Computed values

[PBE+D3] alpha-sodium metaaluminate, -0.5% uniaxial deformation along [1-100]: calculated VBM–CBM gap = 5.05 eV
[PBE+D3(BJ)] Ga1 In1 Se2 (P3m1, trigonal): calculated VBM–CBM gap = 0.46 eV
[DFT (PBE)] Al3 S4 (Fd-3m, cubic), applied [001]–[110] shear of +2.25%: calculated VBM–CBM gap = 0.00 eV
[DFT (PBEsol)] B2 Fe1 Ni1 (Pmn2_1, orthorhombic), +1.5% uniaxial deformation along [100]: calculated VBM–CBM gap = 0.00 eV
[MS2] Cd1 Pb1 Te2 (P3m1, trigonal): calculated VBM–CBM gap = 0.67 eV
[DFT (PBE)] Mo3FeN4 (P2/m), -1.5% uniaxial strain along [010]: calculated VBM–CBM gap = 0.00 eV
[HSE06 hybrid DFT] rutile-type calcium dibromide (P4_2/mnm, tetragonal): calculated VBM–CBM gap = 5.66 eV
[DFT (PBEsol)] Zr3HfO8 (R-3m), at 10 GPa: calculated VBM–CBM gap = 3.46 eV
[rSCAN] Ge2 N4 Zr1 (R3m, rhombohedral), +3% [0001] uniaxial strain, lateral dimensions fixed: calculated VBM–CBM gap = 1.03 eV
[GW (G0W0 from PBE)] Br1 F1 Na1 (I4/mmm, tetragonal), at 3 GPa: calculated VBM–CBM gap = 3.19 eV
[optB86b-vdW] δ-MoN (P63mc), -0.8% biaxial strain in the (0001) plane: calculated VBM–CBM gap = 0.00 eV; vs experiment: unstrained MoN (hexagonal, ordered, P63mc): band gap = 0 eV (a metal, no gap)
[HSE06@PBE] Ge1 Si1 (Imm2, orthorhombic): calculated VBM–CBM gap = 1.05 eV; vs experiment: Si0.5Ge0.5 (alloy, amorphous): optical gap = 1.43 eV (film, hydrogenated a-Si,Ge:H, about 50 at.% Ge, magnetron sputtered, Tauc plot)
[HSE06@PBE] C2Si (P3m1), -3.6% biaxial strain in the (0001) plane, other dimensions held: calculated VBM–CBM gap = 1.78 eV
[DFT (PBE)] tetragonal magnesium dihydride, at 16 GPa: calculated VBM–CBM gap = 3.73 eV
[GW (G0W0 from PBE)] cubic hafnium dioxide: calculated VBM–CBM gap = 5.42 eV; vs experiment: HfO2 (amorphous): band gap = 5.7 eV (electron energy loss spectroscopy)
[r2SCAN+D3(BJ)] Ge1 O4 Si1 (Pmn2_1, orthorhombic): calculated VBM–CBM gap = 3.66 eV